{"compound": "CsS2SeTi(100) surface", "space_group": "P-1", "system": "5.4-Å-thick slab", "method": "HSE06", "theoretical band gap [eV]": 2.22}
{"compound": "Ti3Pd4", "space_group": "R-3", "method": "r2SCAN", "density of states within about 0.4 eV of the Fermi level [states/eV per atom]": 0.974}